compound  symmetry  theory  result
monoclinic sodium nickel oxide  -  r2SCAN+U  Ni NQCC (absolute value) 13.6 MHz; highest-frequency Ni NQR line 6.99 MHz; EFG Vzz (O) -6.47 ×10²¹ V/m²; asymmetry parameter η of the O EFG tensor 0.25; O NQCC (absolute value) 4.01 MHz; highest-frequency O NQR line 1.19 MHz
NaLaTiO4  P4/nmm  r2SCAN meta-GGA  La NQCC (absolute value) 70.6 MHz; highest-frequency La NQR line 15.1 MHz; EFG Vzz (Ti) 2.38 ×10²¹ V/m²; asymmetry parameter η of the Ti EFG tensor 0.00; Ti NQCC (absolute value) 14.2 MHz; highest-frequency Ti NQR line 3.04 MHz
Na2ZnS2  No. 72  r2SCAN meta-GGA  Zn NQCC (absolute value) 3.36 MHz; highest-frequency Zn NQR line 0.983 MHz; EFG Vzz (S) -6.14 ×10²¹ V/m²; asymmetry parameter η of the S EFG tensor 0.26; S NQCC (absolute value) 10.3 MHz; highest-frequency S NQR line 5.21 MHz
SrNiSn2  No. 63  r2SCAN meta-GGA  Ni NQCC (absolute value) 8.14 MHz; highest-frequency Ni NQR line 4.40 MHz
SrZnPuO5  No. 15  r2SCAN+U  Zn NQCC (absolute value) 14.6 MHz; highest-frequency Zn NQR line 4.10 MHz
MoPd2Cu  P4/mmm  r2SCAN meta-GGA  Pd NQCC (absolute value) 11.5 MHz; highest-frequency Pd NQR line 3.44 MHz; EFG Vzz (Cu) 1.20 ×10²¹ V/m²; asymmetry parameter η of the Cu EFG tensor 0.00; Cu NQCC (absolute value) 6.40 MHz; highest-frequency Cu NQR line 3.20 MHz
FrRaBi  No. 62  r2SCAN+rVV10  Bi NQCC (absolute value) 58.8 MHz; highest-frequency Bi NQR line 9.79 MHz
Ba2CaPd3Bi4  P-4m2  r2SCAN+rVV10  Ca NQCC (absolute value) 0.114 MHz; highest-frequency Ca NQR line 0.024 MHz